DFT results

Within PBEsol ΔSCF on r²SCAN+rVV10 geometries, an F atom (bonded to W; F-W 1.83 Å; one of 4 alike) of intact adsorbed WF6 on fluorinated m-HfO₂(1̄11) slab with 18.3 F atoms per nm² of surface (coverage = 0.76/nm2) (remark: not checked against measurements; the surface is metastable, as it has a lower form; a bond of the surface opens) is found to have a chemical shift ΔEb of the fluorine 1s binding energy relative to fluorine bonded to tungsten in WF₆ vapour of -0.19 eV.

Within HSE06 ΔSCF on r²SCAN+rVV10 geometries, an F atom (bonded to Al of the surface; accepting an H bond from O; one of 2 alike) of reacted ClF3 (split into ClFO (with O from the slab, with no bond to the surface) and 2 × F (on Al)) on a-Al₂O₃ (7.2 OH/nm²) (coverage = 0.90/nm2) (remark: not checked against measurements; one small patch, and a learned potential made the glass; the surface is metastable, as it has a lower form; other products may be lower) is found to have a F 1s chemical shift referenced to gas-phase ClF₃, mean of 3 F bonded to Cl of -4.27 eV.